Vanadium substituting for aluminum in TiAlN2 (I41/amd) (an ordered alloy) was studied in r²SCAN, where its q_Bader(V) equals 1.51 e, its magnetic moment on the V atom equals 1.20 Bohr magnetons, its relaxation volume equals 0.9 Å³ and its d_min(V-N) equals 2.07 angstrom.
A vanadium interstitial in W2C (P-31m) was studied in r²SCAN, where its q_Bader(V) equals 0.91 e, its magnetic moment on the V atom equals 0 Bohr magnetons, its relaxation volume equals 12.2 Å³, its d_min(V-C) equals 2.17 angstrom and its d_min(V-W) equals 2.30 angstrom.
Within r²SCAN, vanadium in place of an tantalum atom in amorphous Ni50Ta50 (mean over sites) (remark: a learned potential made the glass) is found to have a QTAIM charge of V of 0.68 e, a VB(V) of 11.4 Å³, a magnetic moment on V of 1.10 Bohr magnetons and a separation of the vanadium atom from its closest neighbor of 2.43 angstrom.